| Crystal | Space group | Method | Result |
|---|---|---|---|
| orthorhombic Ba6SrMg5 | Immm, orthorhombic | r2SCAN | C44 14.6 GPa; C55 4.0 GPa; C66 15.2 GPa |
| monoclinic Ag2AuF8 | C2/m, monoclinic | r2SCAN | g(E_F) 0.20 per eV per atom |
| trigonal KPbAlCl6 | P312, trigonal | r2SCAN shifted to the HSE06 gap+SOC | refractive index in the long-wavelength limit 1.79; optical permittivity ε_opt 3.20; refractive index at 589 nm 1.83; long-wavelength Δn 0.081; birefringence (λ = 589 nm) 0.092; Abbe number V_d 25 |
| tetragonal La2Rh3PdSn4 | P-4m2, tetragonal | r2SCAN | minimum rhodium–tin bond distance d_min 2.58 angstrom; minimum palladium–tin bond distance d_min 2.65 angstrom; minimum lanthanum–rhodium bond distance d_min 3.47 angstrom |
| orthorhombic YPt5Sn2 | Immm, orthorhombic | r2SCAN | DOS at the Fermi level (SOC included) 0.32 per eV per atom |
| monoclinic K3VCl7 | Cm, monoclinic | r2SCAN+U+rVV10 | average K Bader charge 0.87 e; average V Bader charge 1.95 e; average Cl Bader charge -0.65 e |
| orthorhombic Li2SrCrN3 | Pbca, orthorhombic | r2SCAN | E_hull 0.0 meV/atom; atomisation energy per atom 4.19 eV per atom; ρ 3.72 g/cc |
| trigonal TiNbP2 | P-3m1, trigonal | r2SCAN | g(E_F) 0.64 per eV per atom |